Computed values

When Ga substituting for Au (site 3 of 3) in Au5Ag (P-6m2) (20% Ga) is calculated with DFT-r2SCAN, the electronic density of states near the Fermi level (within about 0.4 eV) is 0.265 states/eV per atom.